r²SCAN+rVV10 gives a gain peak (mostly the antisymmetric Si-O stretch of O bonded to two Si) in the infrared difference spectrum (after less before, reacting groups only, field normal to the surface, 20 cm-1 line width) of the step O-H* + SiMe3(NMe2) → O-SiMe2(NMe2)* + CH4 on amorphous SiO2 with 4.1 OH per nm² (1.5 nm² cell) (remark: not checked against measurements; one small patch, and a learned potential made the glass; noisy force constants; the product may have lower forms) an IR band strength gained per cell, quoted for a single line with the same peak height of 270 km/mol.

HSE06 ΔSCF on r²SCAN geometries gives a Ga atom (neighbours O at 1.79, 1.81, 1.84 and 1.84 Å; nearest metal In at 2.97 Å; 2.38 Å from the defect) at interstitial H (charge +1; as a hydroxyl; nearest metals Ga at 2.4 Å, Zn at 2.6 Å, Ga at 3.2 Å, In at 3.2 Å and Ga at 3.4 Å) in underdense amorphous InGaZnO₄ of density 4.75 g/cm³ (remark: not checked against measurements; a learned potential made the glass; includes a lasting rearrangement of the glass; without the cell's charged background, about 0.2 eV higher per unit of positive charge) a ΔBE(Ga 2p) relative to the Ga mean in the defect-free film of -0.19 eV.

DD-r²SCAN predicts that a Mo-on-Hf substitution (MoHf) in baddeleyite-type hafnium(IV) oxide (total spin moment of 0 μB in the +2 charge state and 1 μB in the +1 charge state) (remark: such values missed their lab check) has a vertical emission energy for radiative electron capture at charge state +2 of 3.35 eV and a vertical excitation energy from the defect level to the CBM, initial charge state +1 of 5.29 eV.